With HSE06, we obtain for FO4VZr [C2/m, No. 12] an avg. distance from V to its 4 NNs of 1.695 Å.
Calculations on Nb2V2B3 [C2/m] with r2SCAN yield an avg. distance from V to its 4 NNs of 2.095 Å.